Ba6PdSe5 in C2/m
functional: r2SCAN and r2SCAN+rVV10
static relative permittivity: 12.8

Br2CeSe2 in C2/m, temp. 300 K
functional: r2SCAN+rVV10
100 × F_cubic/F_harmonic at classical thermal displacements: 21
100 × τ_4ph⁻¹/τ_total⁻¹ for heat-carrying modes: 21
off-diagonal contribution to lattice thermal conductivity in percent: 13